DFT results

[optB88-vdW on rev-vdW-DF2 geometries] bare α-Al2O3(0001), ordered monolayer of the phosphonic acid C6H6F9O3P (R-PO(OH)2 → RPO3H* + H*, R = 1H,1H,2H,2H-perfluorohexyl, H* on a surface anion), 2.56 molecules per nm², 1 per cell (remark: this kind of calculation missed its lab check; such changes were mostly too negative; protons moved, so the layer isn't quite the equation's product; includes a rearrangement of the surface): ΔΦ (vacuum level shift, no band bending) = 0.48 eV
[r²SCAN+rVV10 on rev-vdW-DF2 geometries] silanol-terminated alpha-quartz SiO2(0001) (9.7 OH nm⁻², all geminal), ordered monolayer of the aminosilane C14H16F17NSi (O-H* + R-SiMe2(NMe2) → O-SiMe2R* + HNMe2, R = 1H,1H,2H,2H-perfluorodecyl), 2-molecule cell, 3.25 molecules/nm² (remark: this kind of calculation missed its lab check; such changes were mostly too negative): ΔΦ (vacuum level shift, no band bending) = 0.49 eV
[r²SCAN+rVV10 on rev-vdW-DF2 geometries] clean Cu(111), ordered monolayer of the alkyne C6H10 (R-C≡CH → RCC* + ½ H2, R = butyl), 1-molecule cell, 3.64 molecules/nm² (remark: this kind of calculation missed its lab check; such changes were mostly too negative): Φ_coated − Φ_uncoated = -1.85 eV
[optB88-vdW on rev-vdW-DF2 geometries] bare (101)-oriented anatase TiO2 substrate, ordered monolayer of the thiol C12H23F3S (R-SH → RS* + H*, R = 12,12,12-trifluorododecyl, H* on a surface anion), 2-molecule cell, 3.45 molecules/nm² (remark: this kind of calculation missed its lab check; such changes were mostly too negative; protons moved, so the layer isn't quite the equation's product): ΔΦ (vacuum level shift, no band bending) = -0.37 eV
[optB88-vdW on rev-vdW-DF2 geometries] bare monoclinic HfO2(001), ordered monolayer of the phosphonic acid C8H19O3P (R-PO(OH)2 → RPO3H* + H*, R = octyl, H* on a surface anion), 3.79 molecules per nm², 1 per cell (remark: this kind of calculation missed its lab check; such changes were mostly too negative): ΔΦ (vacuum level shift, no band bending) = -1.53 eV
[BEEF-vdW on rev-vdW-DF2 geometries] bare (001)-oriented monoclinic WO3 surface, ordered monolayer of the alcohol C8H18O (R-OH → RO* + H*, R = octyl, H* on a surface anion), 1-molecule cell, 1.84 molecules/nm² (remark: this kind of calculation missed its lab check; such changes were mostly too negative; protons moved, so the layer isn't quite the equation's product): ΔΦ (vacuum level shift, no band bending) = -1.14 eV
[r²SCAN+rVV10 on rev-vdW-DF2 geometries] bare W(110), ordered monolayer of the alkyne C8H6 (R-C≡CH → RCC* + ½ H2, R = phenyl), 3.54 molecules per nm², 1 per cell (remark: this kind of calculation missed its lab check; such changes were mostly too negative): Φ_coated − Φ_uncoated = -1.07 eV
[rev-vdW-DF2] bare Mo(110), ordered monolayer of the amine C10H6F17N (R-NH2 → RNH2*, R = 1H,1H,2H,2H-perfluorodecyl), 2.38 molecules per nm², 1 per cell (remark: this kind of calculation missed its lab check; such changes were mostly too negative): Φ_coated − Φ_uncoated = -1.08 eV
[rev-vdW-DF2] clean Cu2O(111) surface, ordered monolayer of the thiol C6H6S (R-SH → RS* + H*, R = phenyl, H* on a surface anion), 1-molecule cell, 3.23 molecules/nm² (remark: this kind of calculation missed its lab check; such changes were mostly too negative; a non-stoichiometric surface may be more stable; includes a rearrangement of the surface): ΔΦ (vacuum level shift, no band bending) = -1.23 eV
[BEEF-vdW on rev-vdW-DF2 geometries] clean Co(0001), ordered monolayer of the carboxylic acid C12H24O2 (R-COOH → RCOO* + ½ H2, R = undecyl), 1-molecule cell, 4.76 molecules/nm² (remark: this kind of calculation missed its lab check; such changes were mostly too negative): Φ_coated − Φ_uncoated = -1.30 eV
[r²SCAN+rVV10 on rev-vdW-DF2 geometries] bare TiN(100), ordered monolayer of the alkyne C6H10 (R-C≡CH → RCC* + ½ H2, R = butyl), 4.48 molecules per nm², 2 per cell (remark: this kind of calculation missed its lab check; such changes were mostly too negative): Φ_coated − Φ_uncoated = 1.03 eV
[r²SCAN+rVV10 on rev-vdW-DF2 geometries] clean Ru(0001), ordered monolayer of the thiol C11H25NS (R-SH → RS* + ½ H2, R = 11-aminoundecyl), 1-molecule cell, 5.29 molecules/nm² (remark: this kind of calculation missed its lab check; such changes were mostly too negative): Φ_coated − Φ_uncoated = -2.68 eV